Computed values

orthorhombic GaBO2S (Ima2), (010) facet, 18.0-Å-thick slab | MACE-MPA-0 (machine-learned potential) | specific surface energy: 0.27 J m⁻²